Simulation summary

Task: estimate the r2SCAN+rVV10 result for a mercury-on-indium substitution (site 1 of 2) in In2Al5As7 (R3m) (on 1 of 6 sublattice sites) (remark: doubtful: it includes the strain energy of another functional's geometry).
Answer: substitution energy 1.5 eV

Task: estimate the PBEsol result for double perovskite Sr2YSbO6.
Answer: calculated band gap 4.0 eV

Q: What does PBEsol give for BaAg2In2 (100) (P4/nmm) (slab thickness = 7.2 Å)?
A: The density of states within about 0.2 eV of the Fermi level is 0.735 states/eV per atom.

Q: What does vdW-DF2 give for Ca4PdIn (001) (C2/c) (slab thickness = 11.2 Å)?
A: The density of states within about 0.2 eV of the Fermi level is 0.646 states/eV per atom.